DFT results

According to PET-MAD-S 1.6 (machine-learned potential), trigonal BaCaZn$_2$Sn$_2$ [No. 164] (remark: doubtful: it relaxed to a cell whose proportions differ from the given one's by over 8%; without LO-TO splitting) has a highest optical phonon frequency at Γ of 183 1/cm.
At the HSE06 level, an isolated sheet of orthorhombic YCuMnTe$_3$ [No. 63] (thickness 1 layer) shows an ionisation energy of 4.8 eV.
According to r2SCAN, the (11-20) surface plane of rhombohedral SrMg$_2$Zn$_2$In$_2$ [No. 166] (thickness t = 4.6 Å) (remark: doubtful) has an electronic DOS in a window of about ±0.2 eV centered on the Fermi energy of 0.581 states/eV per atom.
According to HSEsol, the (010) surface plane of monoclinic Y$_2$CrMnO$_6$ [No. 14] (thickness t = 8.5 Å) (remark: not the ground state) has a CBM depth below vacuum of 3.3 eV.